Simulation summary

SevenNet-l3i5+D3(BJ) (machine-learned potential) predicts that a neutral F vacancy in Cs2LiGaF6 (P-3m1) (30-atom cell, from the pure elements) has a formation enthalpy of 5.1 eV.
MACE-MPA-0 (machine-learned potential) gives a neutral copper interstitial (Cu_i) in ordered Sn0.0625Ge0.0625Si0.875 (P-42m) (32-atom supercell, referenced to the pure elements) a formation enthalpy of 1.1 eV.